DFT-r2SCAN gives MnSi3V12 (Pmmm, orthorhombic) an average QTAIM atomic volume of V of 11.3 Å3, an average QTAIM atomic volume of Mn of 15.6 Å3 and an average QTAIM atomic volume of Si of 17.6 Å3.
r²SCAN+rVV10 predicts that C8H20Cl5Hg2N (P-1, triclinic) has an average QTAIM atomic volume of N of 7.2 Å3, an average QTAIM atomic volume of H of 6.0 Å3, an average QTAIM atomic volume of Hg of 22.7 Å3, an average QTAIM atomic volume of C of 8.6 Å3 and an average QTAIM atomic volume of Cl of 30.9 Å3.
DFT-r2SCAN predicts that Cs2In2O16Te6 (P-1, triclinic) has an average QTAIM atomic volume of Cs of 36.6 Å3, an average QTAIM atomic volume of In of 11.6 Å3, an average QTAIM atomic volume of Te of 19.3 Å3 and an average QTAIM atomic volume of O of 16.4 Å3.
DFT-r2SCAN gives YCo2B2 (C2/c) an average QTAIM atomic volume of Y of 13.7 Å3, an average QTAIM atomic volume of Co of 13.0 Å3 and an average QTAIM atomic volume of B of 9.6 Å3.
DFT-r2SCAN gives C2Hf3Sn2Zr (P3m1, trigonal) an average QTAIM atomic volume of Hf of 13.8 Å3, an average QTAIM atomic volume of Zr of 14.2 Å3, an average QTAIM atomic volume of Sn of 27.8 Å3 and an average QTAIM atomic volume of C of 14.4 Å3.
DFT-r2SCAN predicts that Au4Ba3In7 (C2/m, monoclinic) has an average QTAIM atomic volume of Ba of 26.5 Å3, an average QTAIM atomic volume of Au of 29.5 Å3 and an average QTAIM atomic volume of In of 25.2 Å3.
r²SCAN+rVV10 predicts that KCaAsO4·8H2O (Amm2, orthorhombic) has an average QTAIM atomic volume of K of 19.1 Å3, an average QTAIM atomic volume of Ca of 11.7 Å3, an average QTAIM atomic volume of H of 1.8 Å3, an average QTAIM atomic volume of As of 8.3 Å3 and an average QTAIM atomic volume of O of 17.5 Å3.
DFT-r2SCAN gives Mg6Sn2Ge (P-3m1) an average QTAIM atomic volume of Mg of 7.9 Å3, an average QTAIM atomic volume of Sn of 59.1 Å3 and an average QTAIM atomic volume of Ge of 53.5 Å3.
r²SCAN+rVV10 predicts that C19H16ClNO2 (P-1, triclinic) has an average QTAIM atomic volume of C of 9.9 Å3, an average QTAIM atomic volume of H of 6.6 Å3, an average QTAIM atomic volume of O of 16.1 Å3, an average QTAIM atomic volume of N of 15.5 Å3 and an average QTAIM atomic volume of Cl of 31.1 Å3.
r²SCAN+rVV10 predicts that BeNaScTe3 (Cmcm, orthorhombic) has an average QTAIM atomic volume of Na of 10.6 Å3, an average QTAIM atomic volume of Be of 3.2 Å3, an average QTAIM atomic volume of Sc of 11.6 Å3 and an average QTAIM atomic volume of Te of 45.2 Å3.
r²SCAN+rVV10 gives AgCl6Fr2Sb (Fm-3m, cubic) an average QTAIM atomic volume of Fr of 41.6 Å3, an average QTAIM atomic volume of Ag of 18.3 Å3, an average QTAIM atomic volume of Sb of 18.2 Å3 and an average QTAIM atomic volume of Cl of 30.6 Å3.
DFT-r2SCAN gives Mg7Y (I4/mmm, tetragonal) an average QTAIM atomic volume of Y of 22.9 Å3 and an average QTAIM atomic volume of Mg of 24.1 Å3.